DFT results

* Al(CH3) adlayer on the Al-terminated Ni2Al3(10-11) surface, 1.21 nm² surface supercell: r2SCAN+rVV10//rev-vdW-DF2 (remark: not checked against measurements; at best metastable in rev-vdW-DF2; a forced packing, past saturation) mean formation energy per adsorbate (11.6 per nm², against Al(s), CH4(g) and H2(g)) 0.68 eV